DFT results

[HSE] O vacancy with extra NH, near the a-HfO2/a-In2O3 interface, 0.6 Å into the amorphous In2O3 from interface 1 (remark: one site in one model; the glass itself may hold the carrier; the passivant doesn't stay bonded at the defect; the defect moves or rebonds away from this site; includes a wider rearrangement of the stack; this method missed its lab check): transition level above valence band of amorphous In2O3 (+5/+2) = 1.55 eV